Computed values

## Ga2NSb in Pmc21
LDA+SOC results
computed energy band gap: 0.0 eV

## CoAgSn4 in P4/mmm
HSE03 results
computed energy band gap: 0.0 eV

## PdAgO2 in Pmmm, (001) biaxial strain, ε = -2%
HSE06 hybrid DFT results
computed energy band gap: 0.0 eV

## LaRhTe in F-43m
B3LYP results
computed energy band gap: 1.7 eV

## Ruddlesden-Popper barium orthostannate in I4/mmm, uniaxial [110] strain of -1%
HSE06 hybrid DFT results
computed energy band gap: 4.4 eV

## Al4GaSb4As in Imm2
HSE06 hybrid DFT results
computed energy band gap: 1.3 eV

## AgNO3 in R-3c, +1.5% shear strain between [0001] and [11-20]
HSE06 hybrid DFT results
computed energy band gap: 3.4 eV

## InCu2Bi in Pmmn
HSE06 hybrid DFT results
computed energy band gap: 0.0 eV

## V6Mn4CoPd in I4/mmm
MS-B86bl results
computed energy band gap: 0.0 eV

## In6AlAs6Sb in R3m, on the lattice of In6AlP6Sb
rev-vdW-DF2 results
computed energy band gap: 0.0 eV

## Ag2ScInS4 in I-4, +1.2% shear strain between [001] and [100]
vdW-DF-C09 results
computed energy band gap: 1.6 eV

## AlBr2I in P-1, under an applied pressure of 2 GPa
LDA+SOC results
computed energy band gap: 3.2 eV